First-principles data

Calculations on the (010) surface of ordered Ba₀.₅Sr₀.₅FI [P2₁/m, No. 11] (6.8 Å thin film) with PBEsol yield an electron affinity of 1.56 eV.